Relaxed structures from a DFT study of the Zn vacancy at the threading edge (a-type) dislocation in ZnO (P63mc)

They can include metastable forms and reference structures, such as a clean host or a free molecule. Learned potentials proposed many of the starting structures, and made any amorphous part.

The defect in the dipole's cell (O340Zn339, charge -1, net moment 1 μB), relaxed in r2SCAN:
679
Lattice="27.3351 0 0 1.646 28.0585 -0.0001 0 0 10.4225" pbc="T T T"
Zn 6.183 9.243 0.003
Zn 9.096 9.178 0.012
Zn 7.664 12.113 0.008
Zn 6.09 14.926 0.004
Zn 9.222 14.914 0.005
Zn 4.496 17.72 0.001
Zn 10.802 17.709 0.002
Zn 7.652 17.764 0.005
Zn 6.028 20.544 -0.001
Zn 9.273 20.543 0
Zn 17.817 22.909 0.004
Zn 24.771 22.889 0.003
O 23.924 20.142 1.835
O 18.676 20.151 1.837
O 6.182 9.281 1.944
O 21.312 14.096 1.933
O 18.287 14.264 1.933
O 24.338 14.263 1.932
O 15.29 14.531 1.948
O 27.334 14.544 1.946
O 22.761 17.049 1.854
O 19.854 17.055 1.854
O 16.898 17.364 1.938
O 25.716 17.364 1.936
O 26.996 20.348 1.935
O 15.609 20.354 1.937
O 21.29 22.763 1.903
O 19.641 0.174 1.979
O 23.027 0.201 1.98
O 16.26 0.252 1.981
O 26.462 0.331 1.982
O 12.838 0.432 1.986
O 2.582 0.516 1.987
O 9.409 0.627 1.993
O 6.012 0.657 1.994
O 17.963 2.918 1.98
O 21.333 2.888 1.98
O 24.72 2.943 1.98
O 14.578 3.032 1.983
O 0.813 3.084 1.984
O 11.151 3.238 1.991
O 4.267 3.296 1.992
O 7.708 3.458 2.007
O 19.669 5.63 1.976
O 23.003 5.635 1.976
O 16.334 5.706 1.977
O 26.357 5.724 1.976
O 2.419 5.902 1.979
O 12.972 5.863 1.981
O 9.535 6.144 1.996
O 5.882 6.214 1.997
O 21.327 8.426 1.965
O 18.142 8.481 1.966
O 24.513 8.488 1.965
O 15.009 8.639 1.966
O 27.649 8.657 1.964
O 3.349 8.895 1.958
O 11.965 8.854 1.964
O 9.118 9.227 1.955
O 19.766 11.285 1.952
O 22.871 11.287 1.952
O 16.702 11.457 1.956
O 25.936 11.465 1.954
O 1.61 11.717 1.956
O 13.689 11.691 1.959
O 4.562 12.014 1.952
O 10.739 11.973 1.956
O 7.665 12.128 1.962
O 2.998 14.791 1.956
O 12.295 14.764 1.958
O 6.089 14.93 1.965
O 9.225 14.92 1.966
O 1.403 17.583 1.952
O 13.88 17.571 1.953
O 4.501 17.72 1.965
O 10.798 17.711 1.966
O 7.653 17.763 1.969
O 2.821 20.469 1.959
O 6.037 20.538 1.968
O 9.264 20.539 1.969
O 12.467 20.472 1.96
O 17.812 22.887 1.985
O 24.777 22.865 1.984
O 14.366 23.119 1.97
O 28.243 23.088 1.968
O 4.297 23.22 1.975
O 11.001 23.238 1.977
O 7.654 23.272 1.978
O 19.599 25.53 1.977
O 22.978 25.512 1.977
O 26.416 25.642 1.978
O 16.173 25.697 1.98
O 2.538 25.826 1.98
O 12.742 25.894 1.983
O 5.96 25.958 1.985
O 9.35 25.982 1.986
Zn 21.305 15.942 2.536
Zn 22.666 18.841 2.538
Zn 19.938 18.85 2.537
Zn 17.094 19.236 2.549
Zn 25.508 19.234 2.547
Zn 19.641 2.047 2.597
Zn 16.246 2.129 2.598
Zn 23.037 2.076 2.598
Zn 26.463 2.21 2.6
Zn 12.822 2.316 2.601
Zn 2.583 2.4 2.603
Zn 9.386 2.522 2.605
Zn 6.02 2.551 2.606
Zn 17.985 4.788 2.601
Zn 21.336 4.758 2.601
Zn 24.698 4.815 2.601
Zn 14.621 4.905 2.601
Zn 0.756 4.958 2.601
Zn 11.205 5.112 2.606
Zn 4.205 5.171 2.607
Zn 7.703 5.364 2.611
Zn 19.72 7.495 2.604
Zn 22.937 7.501 2.603
Zn 16.529 7.565 2.604
Zn 26.132 7.581 2.603
Zn 1.918 7.721 2.601
Zn 13.412 7.693 2.604
Zn 4.921 7.917 2.603
Zn 10.391 7.873 2.607
Zn 18.181 10.34 2.599
Zn 21.319 10.286 2.598
Zn 24.459 10.347 2.598
Zn 15.115 10.499 2.598
Zn 27.528 10.516 2.597
Zn 3.198 10.747 2.593
Zn 12.108 10.709 2.597
Zn 6.141 11.108 2.613
Zn 9.16 11.063 2.617
Zn 19.746 13.136 2.586
Zn 22.88 13.138 2.585
Zn 16.701 13.318 2.584
Zn 25.929 13.326 2.583
Zn 1.585 13.578 2.589
Zn 13.71 13.553 2.591
Zn 10.713 13.819 2.606
Zn 4.584 13.857 2.606
Zn 7.654 13.966 2.616
Zn 18.284 16.121 2.561
Zn 24.334 16.12 2.56
Zn 15.32 16.395 2.586
Zn 27.3 16.407 2.585
Zn 2.99 16.645 2.599
Zn 12.299 16.62 2.6
Zn 6.087 16.782 2.609
Zn 9.212 16.772 2.61
Zn 1.263 19.444 2.583
Zn 14.016 19.432 2.585
Zn 4.44 19.582 2.595
Zn 7.65 19.625 2.601
Zn 10.854 19.572 2.597
Zn 19.637 21.77 2.576
Zn 22.943 21.755 2.577
Zn 16.055 22.181 2.558
Zn 26.541 22.173 2.555
Zn 2.623 22.328 2.581
Zn 12.665 22.33 2.584
Zn 5.984 22.404 2.594
Zn 9.322 22.404 2.595
Zn 21.284 24.606 2.563
Zn 24.717 24.728 2.573
Zn 17.857 24.753 2.573
Zn 14.418 24.99 2.588
Zn 28.181 24.956 2.586
Zn 4.275 25.093 2.595
Zn 7.659 25.144 2.6
Zn 11.028 25.11 2.598
Zn 19.58 27.406 2.59
Zn 22.983 27.386 2.59
Zn 26.415 27.518 2.593
Zn 16.158 27.577 2.593
Zn 2.539 27.705 2.597
Zn 5.972 27.84 2.602
Zn 12.729 27.777 2.599
Zn 9.35 27.863 2.605
Zn 7.633 8.389 2.791
O 21.305 20.247 2.902
O 19.734 13.103 4.545
O 22.889 13.105 4.545
O 16.662 13.273 4.548
O 25.967 13.282 4.547
O 21.306 15.876 4.489
O 18.209 16.031 4.514
O 24.409 16.03 4.513
O 19.699 18.675 4.485
O 22.905 18.669 4.485
O 16.992 19.223 4.522
O 25.612 19.223 4.519
O 16.246 2.147 4.589
O 19.641 2.065 4.587
O 23.037 2.097 4.587
O 26.466 2.24 4.587
O 12.818 2.34 4.593
O 2.587 2.425 4.594
O 9.387 2.528 4.601
O 6.017 2.556 4.601
O 17.986 4.8 4.583
O 21.336 4.771 4.582
O 24.696 4.831 4.582
O 14.622 4.918 4.586
O 0.756 4.976 4.584
O 11.2 5.128 4.595
O 4.212 5.19 4.595
O 7.71 5.326 4.613
O 19.719 7.495 4.572
O 22.935 7.502 4.571
O 16.528 7.561 4.571
O 26.13 7.58 4.568
O 1.914 7.718 4.564
O 13.41 7.688 4.568
O 4.902 7.915 4.558
O 10.395 7.87 4.566
O 7.617 8.066 4.625
O 18.171 10.322 4.562
O 21.318 10.272 4.561
O 24.466 10.33 4.562
O 15.097 10.477 4.564
O 27.544 10.496 4.562
O 3.208 10.745 4.561
O 12.094 10.702 4.566
O 9.134 11.003 4.567
O 6.161 11.058 4.561
O 13.687 13.536 4.562
O 1.607 13.563 4.559
O 4.603 13.834 4.565
O 10.69 13.792 4.568
O 7.653 13.939 4.571
O 15.292 16.376 4.555
O 27.327 16.389 4.553
O 3.011 16.628 4.566
O 12.277 16.601 4.568
O 6.094 16.767 4.574
O 9.204 16.756 4.574
O 1.311 19.433 4.56
O 13.968 19.419 4.561
O 4.459 19.575 4.572
O 7.65 19.62 4.576
O 10.835 19.564 4.573
O 19.43 21.913 4.61
O 23.153 21.903 4.614
O 15.996 22.198 4.568
O 26.599 22.193 4.566
O 2.644 22.343 4.576
O 12.643 22.341 4.577
O 5.989 22.415 4.582
O 9.316 22.414 4.583
O 21.284 24.581 4.585
O 17.834 24.817 4.575
O 24.74 24.796 4.574
O 14.404 25.021 4.582
O 28.195 24.994 4.58
O 4.281 25.118 4.585
O 11.022 25.131 4.587
O 7.659 25.163 4.588
O 19.582 27.42 4.588
O 22.981 27.401 4.588
O 16.15 27.612 4.587
O 26.423 27.559 4.585
O 2.544 27.738 4.588
O 12.724 27.8 4.592
O 5.972 27.861 4.593
O 9.348 27.881 4.595
Zn 21.304 19.763 4.862
Zn 16.908 17.368 5.149
Zn 25.705 17.37 5.148
Zn 19.64 0.177 5.201
Zn 23.02 0.206 5.199
Zn 16.265 0.255 5.199
Zn 12.838 0.449 5.202
Zn 26.461 0.355 5.201
Zn 2.582 0.54 5.206
Zn 9.409 0.636 5.207
Zn 6.011 0.668 5.208
Zn 17.964 2.924 5.203
Zn 21.332 2.896 5.203
Zn 14.579 3.041 5.201
Zn 24.718 2.954 5.201
Zn 0.814 3.104 5.201
Zn 4.272 3.32 5.201
Zn 11.149 3.253 5.201
Zn 7.708 3.44 5.205
Zn 19.668 5.631 5.201
Zn 23.003 5.637 5.199
Zn 16.33 5.705 5.196
Zn 26.363 5.726 5.192
Zn 2.44 5.908 5.177
Zn 12.958 5.863 5.184
Zn 9.499 6.166 5.166
Zn 5.94 6.266 5.156
Zn 21.326 8.418 5.204
Zn 18.141 8.469 5.204
Zn 24.513 8.477 5.202
Zn 15.01 8.623 5.202
Zn 27.646 8.642 5.201
Zn 11.975 8.846 5.203
Zn 3.331 8.893 5.199
Zn 6.183 9.243 5.215
Zn 9.096 9.178 5.223
Zn 19.761 11.266 5.202
Zn 22.874 11.268 5.202
Zn 16.69 11.432 5.2
Zn 25.946 11.441 5.199
Zn 1.609 11.71 5.196
Zn 13.687 11.682 5.198
Zn 4.569 11.998 5.204
Zn 10.726 11.951 5.206
Zn 7.664 12.112 5.219
Zn 21.311 14.064 5.18
Zn 18.257 14.215 5.191
Zn 24.368 14.215 5.19
Zn 15.284 14.523 5.185
Zn 27.339 14.538 5.184
Zn 3.005 14.781 5.202
Zn 12.285 14.751 5.203
Zn 6.091 14.924 5.215
Zn 9.222 14.913 5.215
Zn 19.817 16.92 5.197
Zn 22.799 16.913 5.196
Zn 1.406 17.581 5.198
Zn 13.877 17.566 5.199
Zn 4.503 17.721 5.211
Zn 10.795 17.71 5.212
Zn 7.652 17.765 5.216
Zn 18.622 20.135 5.192
Zn 23.98 20.129 5.194
Zn 15.575 20.367 5.197
Zn 27.03 20.365 5.196
Zn 2.833 20.483 5.206
Zn 6.039 20.55 5.212
Zn 9.261 20.549 5.213
Zn 12.454 20.482 5.207
Zn 21.291 22.658 5.215
Zn 17.782 22.927 5.171
Zn 24.807 22.909 5.172
Zn 14.362 23.142 5.197
Zn 28.246 23.117 5.196
Zn 4.297 23.242 5.205
Zn 7.653 23.289 5.208
Zn 11.001 23.256 5.206
Zn 19.607 25.508 5.184
Zn 22.968 25.491 5.184
Zn 16.172 25.717 5.195
Zn 26.416 25.667 5.195
Zn 2.537 25.853 5.203
Zn 12.743 25.912 5.204
Zn 5.959 25.978 5.207
Zn 9.35 25.998 5.208
O 21.306 19.909 6.76
O 21.312 14.094 7.132
O 19.831 17.012 7.132
O 22.785 17.005 7.131
O 16.885 17.361 7.127
O 25.729 17.36 7.126
O 18.586 20.199 7.15
O 16.26 0.249 7.192
O 19.641 0.171 7.191
O 23.026 0.199 7.19
O 26.465 0.335 7.193
O 12.834 0.436 7.197
O 2.583 0.517 7.198
O 9.408 0.629 7.205
O 6.012 0.658 7.205
O 17.964 2.916 7.192
O 21.332 2.886 7.191
O 24.72 2.942 7.192
O 14.578 3.031 7.195
O 0.814 3.085 7.195
O 11.15 3.239 7.203
O 4.267 3.297 7.204
O 7.708 3.458 7.218
O 19.669 5.629 7.187
O 23.002 5.634 7.187
O 16.335 5.705 7.189
O 26.357 5.723 7.188
O 2.42 5.901 7.19
O 12.972 5.861 7.193
O 9.535 6.144 7.207
O 5.883 6.214 7.209
O 21.326 8.425 7.177
O 18.142 8.479 7.177
O 24.513 8.486 7.177
O 15.008 8.636 7.178
O 27.65 8.654 7.176
O 3.35 8.894 7.169
O 11.964 8.852 7.175
O 9.118 9.227 7.166
O 6.182 9.28 7.156
O 19.766 11.283 7.164
O 22.871 11.284 7.164
O 16.699 11.449 7.168
O 25.939 11.457 7.167
O 1.611 11.714 7.167
O 13.688 11.688 7.17
O 4.562 12.013 7.163
O 10.739 11.972 7.168
O 7.665 12.127 7.173
O 18.275 14.249 7.151
O 24.351 14.249 7.15
O 15.287 14.525 7.159
O 27.338 14.538 7.157
O 3 14.789 7.167
O 12.293 14.762 7.169
O 6.089 14.93 7.176
O 9.225 14.919 7.177
O 1.413 17.584 7.165
O 13.871 17.572 7.167
O 4.505 17.721 7.176
O 10.795 17.712 7.177
O 7.653 17.764 7.181
O 24.016 20.191 7.15
O 27.02 20.349 7.163
O 15.585 20.356 7.165
O 2.833 20.473 7.175
O 6.04 20.54 7.182
O 9.261 20.541 7.183
O 12.455 20.476 7.176
O 21.29 22.727 7.21
O 17.77 22.935 7.164
O 24.818 22.913 7.164
O 14.358 23.125 7.182
O 28.251 23.094 7.18
O 4.3 23.223 7.187
O 10.998 23.241 7.188
O 7.653 23.274 7.19
O 19.597 25.523 7.181
O 22.98 25.505 7.181
O 16.163 25.709 7.189
O 26.426 25.654 7.187
O 2.541 25.829 7.191
O 12.739 25.897 7.194
O 5.961 25.96 7.196
O 9.349 25.984 7.198
Zn 19.949 18.901 7.67
Zn 22.656 18.89 7.668
Zn 19.477 21.91 7.717
Zn 23.103 21.894 7.713
Zn 19.641 2.045 7.81
Zn 16.247 2.128 7.81
Zn 23.036 2.075 7.809
Zn 26.464 2.214 7.812
Zn 12.821 2.319 7.813
Zn 2.584 2.401 7.815
Zn 9.385 2.523 7.817
Zn 6.02 2.551 7.818
Zn 17.986 4.787 7.813
Zn 21.336 4.757 7.813
Zn 24.697 4.814 7.812
Zn 14.622 4.904 7.813
Zn 0.756 4.958 7.812
Zn 11.204 5.113 7.817
Zn 4.205 5.171 7.819
Zn 7.703 5.364 7.823
Zn 19.72 7.494 7.816
Zn 22.936 7.5 7.815
Zn 16.529 7.563 7.816
Zn 26.132 7.579 7.815
Zn 1.919 7.719 7.814
Zn 13.411 7.691 7.816
Zn 4.922 7.917 7.815
Zn 10.39 7.872 7.819
Zn 18.181 10.338 7.812
Zn 21.319 10.285 7.811
Zn 24.459 10.344 7.811
Zn 15.112 10.494 7.812
Zn 27.532 10.511 7.81
Zn 3.199 10.746 7.804
Zn 12.106 10.707 7.808
Zn 6.141 11.107 7.825
Zn 9.159 11.062 7.829
Zn 19.749 13.136 7.795
Zn 22.876 13.138 7.795
Zn 16.69 13.306 7.801
Zn 25.94 13.313 7.8
Zn 13.705 13.55 7.801
Zn 1.59 13.574 7.799
Zn 10.71 13.818 7.818
Zn 4.586 13.855 7.817
Zn 7.654 13.965 7.828
Zn 21.306 15.93 7.785
Zn 18.246 16.104 7.782
Zn 24.372 16.102 7.782
Zn 15.31 16.391 7.785
Zn 27.31 16.403 7.784
Zn 2.998 16.642 7.81
Zn 12.291 16.617 7.81
Zn 6.089 16.781 7.821
Zn 9.21 16.77 7.821
Zn 17.037 19.206 7.8
Zn 25.568 19.203 7.8
Zn 1.288 19.441 7.803
Zn 13.991 19.429 7.805
Zn 4.449 19.58 7.812
Zn 7.65 19.624 7.817
Zn 10.845 19.57 7.814
Zn 16.038 22.185 7.777
Zn 26.557 22.176 7.774
Zn 2.629 22.333 7.796
Zn 12.66 22.334 7.799
Zn 5.985 22.407 7.808
Zn 9.32 22.407 7.809
Zn 21.284 24.619 7.789
Zn 17.842 24.789 7.799
Zn 24.732 24.764 7.799
Zn 14.413 24.995 7.803
Zn 28.186 24.961 7.801
Zn 4.277 25.096 7.808
Zn 7.659 25.146 7.813
Zn 11.026 25.112 7.811
Zn 19.581 27.403 7.801
Zn 22.983 27.383 7.801
Zn 26.42 27.529 7.806
Zn 16.154 27.587 7.806
Zn 2.54 27.708 7.81
Zn 5.972 27.842 7.814
Zn 12.727 27.779 7.812
Zn 9.35 27.864 7.817
Zn 7.633 8.387 8.002
O 20.035 18.798 9.587
O 22.566 18.79 9.585
O 21.305 15.876 9.732
O 18.258 16.084 9.742
O 24.357 16.084 9.742
O 19.46 21.961 9.737
O 23.121 21.952 9.735
O 16.244 2.149 9.799
O 19.641 2.067 9.798
O 23.038 2.099 9.797
O 26.466 2.239 9.799
O 12.818 2.338 9.805
O 2.586 2.423 9.805
O 9.388 2.526 9.813
O 6.017 2.554 9.813
O 17.986 4.801 9.794
O 21.336 4.772 9.794
O 24.697 4.832 9.793
O 14.621 4.919 9.797
O 0.756 4.977 9.796
O 11.201 5.128 9.807
O 4.212 5.19 9.807
O 7.71 5.326 9.825
O 19.719 7.497 9.783
O 22.936 7.504 9.783
O 16.528 7.564 9.782
O 26.13 7.583 9.78
O 1.912 7.721 9.776
O 13.412 7.691 9.78
O 4.902 7.915 9.77
O 10.395 7.871 9.778
O 7.617 8.066 9.837
O 18.172 10.327 9.775
O 21.318 10.276 9.774
O 24.465 10.335 9.774
O 15.104 10.486 9.778
O 27.537 10.505 9.776
O 3.205 10.747 9.772
O 12.096 10.704 9.777
O 9.134 11.004 9.779
O 6.16 11.059 9.773
O 19.738 13.11 9.755
O 22.884 13.113 9.754
O 16.682 13.296 9.766
O 25.946 13.305 9.764
O 13.694 13.54 9.773
O 1.6 13.567 9.77
O 4.6 13.836 9.777
O 10.693 13.794 9.78
O 7.652 13.941 9.783
O 15.316 16.382 9.759
O 27.302 16.396 9.758
O 2.997 16.632 9.778
O 12.289 16.604 9.78
O 6.09 16.77 9.785
O 9.207 16.758 9.786
O 17.158 19.206 9.764
O 25.444 19.206 9.763
O 1.241 19.434 9.78
O 14.038 19.419 9.781
O 4.434 19.576 9.788
O 7.65 19.621 9.791
O 10.86 19.565 9.789
O 16.028 22.189 9.781
O 26.568 22.185 9.779
O 2.632 22.336 9.789
O 12.656 22.334 9.791
O 5.986 22.411 9.795
O 9.319 22.41 9.795
O 21.284 24.63 9.788
O 17.838 24.806 9.797
O 24.736 24.785 9.796
O 14.409 25.009 9.796
O 28.19 24.982 9.794
O 4.278 25.112 9.798
O 11.024 25.124 9.8
O 7.659 25.159 9.801
O 19.578 27.427 9.797
O 22.985 27.408 9.796
O 16.15 27.607 9.8
O 26.423 27.554 9.798
O 2.543 27.733 9.801
O 12.725 27.794 9.804
O 5.972 27.858 9.805
O 9.348 27.877 9.807
Zn 22.753 17.045 10.317
Zn 19.861 17.05 10.316
Zn 18.88 20.142 10.321
Zn 23.717 20.136 10.32
Zn 21.292 22.67 10.335
Zn 19.641 0.176 10.411
Zn 23.023 0.208 10.411
Zn 16.262 0.257 10.411
Zn 12.838 0.447 10.415
Zn 26.461 0.353 10.414
Zn 2.581 0.537 10.417
Zn 9.411 0.633 10.418
Zn 6.011 0.665 10.419
Zn 17.963 2.925 10.414
Zn 21.332 2.896 10.414
Zn 14.578 3.043 10.412
Zn 24.719 2.956 10.412
Zn 0.814 3.104 10.412
Zn 4.272 3.32 10.412
Zn 11.149 3.253 10.413
Zn 7.708 3.439 10.416
Zn 19.667 5.632 10.412
Zn 23.003 5.639 10.411
Zn 16.33 5.707 10.407
Zn 26.363 5.728 10.403
Zn 2.439 5.91 10.388
Zn 12.958 5.865 10.395
Zn 9.5 6.166 10.378
Zn 5.939 6.266 10.368
Zn 21.326 8.421 10.415
Zn 18.142 8.474 10.415
Zn 24.512 8.482 10.414
Zn 15.012 8.63 10.413
Zn 27.643 8.649 10.412
Zn 11.975 8.848 10.414
Zn 3.331 8.895 10.411
Zn 19.761 11.273 10.412
Zn 22.873 11.276 10.412
Zn 16.697 11.448 10.41
Zn 25.939 11.457 10.409
Zn 1.608 11.713 10.409
Zn 13.688 11.684 10.411
Zn 4.569 11.999 10.416
Zn 10.726 11.952 10.418
Zn 21.311 14.07 10.405
Zn 18.28 14.251 10.395
Zn 24.343 14.251 10.395
Zn 15.288 14.528 10.399
Zn 27.335 14.543 10.398
Zn 3.002 14.783 10.414
Zn 12.288 14.753 10.416
Zn 16.915 17.362 10.395
Zn 25.698 17.365 10.394
Zn 1.391 17.579 10.411
Zn 13.89 17.564 10.411
Zn 15.687 20.34 10.399
Zn 26.918 20.337 10.397
Zn 2.79 20.471 10.415
Zn 12.498 20.47 10.416
Zn 14.384 23.124 10.408
Zn 28.225 23.099 10.407
Zn 4.288 23.233 10.416
Zn 11.01 23.247 10.417
Zn 7.653 23.283 10.419
Zn 19.606 25.517 10.404
Zn 22.97 25.499 10.405
Zn 16.176 25.71 10.411
Zn 26.413 25.66 10.411
Zn 2.533 25.846 10.414
Zn 12.747 25.904 10.415
Zn 5.957 25.973 10.418
Zn 9.352 25.993 10.419
